First-principles data

Calculations on the reaction O-SiH2(NEt2)* + NH2 → O-SiH2(NEtCHMe)* + NH3 (hydrogen abstraction by a radical; following O-H* + SiH2(NEt2)2 → O-SiH2(NEt2)* + HNEt2; the grafted Si is bonded to one O of the surface) on α-cristobalite SiO2(101) with 4.9 single silanols per nm² (1.63 nm² cell) with rev-vdW-DF2//r2SCAN+rVV10 (remark: not checked against measurements) yield an E$_{ads}$ before reaction (negative = bound) of -0.38 eV.
With r2SCAN+rVV10, we obtain for an unsupported (111) nanosheet comprising 5 cationic layers of c-ZrO$_{2}$ (Fm-3m) (with 2 × (O replaced by NH) on each face per 45 Å² cell) (remark: not checked against measurements; the film left that phase as it relaxed, and what it became depends on the search; sensitive to the arrangement of H; the k-mesh can miss a band edge) an ionisation potential averaged over the two faces of 5.53 eV, a mean electron affinity of the two faces of 2.05 eV and a calculated energy band gap (counting any surface states) of 3.5 eV.
Calculations on an MFM capacitor of wurtzite-structure Al$_{0.67}$Sc$_{0.33}$N (0001) on Pt(111) and under Pd(111), with the electrodes shorted (8 cation planes thick, ordered alloy with zigzag chains of the rarer cation, fcc Pt and fcc Pd strained to fit the film, abrupt single-domain model) with r2SCAN+rVV10 (remark: not checked against measurements; such voltages were far off in lab checks, mostly with the wrong sign) yield a built-in potential V$_{bi}$ (n-type Schottky barrier at the top electrode minus that at the bottom, at D = 0) of -0.06 V.
Calculations on the gas-phase DEA channel YCl$_{3}$(thf) + e⁻ → YCl$_{2}$(thf)⁻ (weakly bound fragment complex) + Cl (thf: tetrahydrofuran) with ωB97M-V//ωB97X-D3(BJ) (remark: not checked against measurements) yield an E$_{th}$ (thermochemical, 0 K) of 5.15 eV.